Simulation summary

Crystal & Symmetry & System & Functional & Remark & Result \\
\hline
Co3O4 & Fd-3m & ion: O, by: vacancy, directions: 1 & HSE06 (on a learned potential's structures, which DFT didn't relax again where its forces were small, with any size correction from that potential's own relaxations, and in HSE06's lattice) & - & HSE06 migration energy for vacancy-mediated O diffusion along the most favorable pathway 1.52 eV \\
Co2PrP2 & I4/mmm & - & r2SCAN & - & crystal density 6.91 g/cm3; signed distance to the hull of all other phases (positive above) 1 meV atom⁻¹; total DOS at the Fermi energy 0.47 per eV per atom \\
PaCu3Te4(211) surface & P-43m & - & r2SCAN+rVV10 & perhaps lowered by a distortion & surface formation energy 0.44 J/m^2 \\
W3Mo3Re2Si16 & Pmmm & - & r2SCAN & - & calculated VBM–CBM gap 0.00 eV \\
Mg3Co3(AsO4)4 & P21/c & - & r2SCAN+U & - & max. atomic moment 2.56 Bohr magnetons; saturation magnetization 0.00 T; energy advantage of parallel spin alignment over the best alternative arrangement -6 meV per magnetic atom \\
Ta2Co3Si & P63/mmc & (10-12) surface & r2SCAN & - & electron work function 4.12 eV \\
Hf2CN(10-14) surface & R-3m & slab: large & RPBE & - & DFT-RPBE adsorption energy E_ads of H 0.30 eV \\
Zn2Ca5Sr2As2Se6 & P3m1 & - & r2SCAN+rVV10 & - & formation energy per atom -1.76 eV atom⁻¹ \\
bismuth orthoarsenate & I41/amd & - & r2SCAN+rVV10 & - & shear elastic modulus 36 GPa; Young's modulus E 98 GPa \\
orthorhombic calcium titanium trioxide(121) surface & - & - & r2SCAN & - & surface formation energy 1.17 J/m^2 \\
Fe2TcIn & P4/nmm & - & r2SCAN & the magnetic order is undecided & max. atomic moment 2.78 Bohr magnetons; saturation magnetization 0.91 T; absolute value of the spin polarization at E_F 2 %; energy advantage of parallel spin alignment over the best alternative arrangement 3 meV per magnetic atom \\
VAl3O6 & Pc & - & r2SCAN+U & - & magnetization M 0.00 μB per atom \\
Ga4CuNa3Si8O24 & P2 & - & r2SCAN & - & crystal density 4.06 g/cm3; signed distance to the hull of all other phases (positive above) 29 meV atom⁻¹; energy of cohesion 5.69 eV atom⁻¹ \\
Al5Mg3BiTe9 & P1 & - & r2SCAN & - & shear elastic modulus 17 GPa; Young's modulus E 42 GPa \\
Sc2CI2 & P-3m1 & - & r2SCAN+D4 & without spin-orbit coupling & calculated VBM–CBM gap 0.33 eV \\
WBa2O3F4 & Cc & - & HSE06 & - & calculated VBM–CBM gap 5.34 eV \\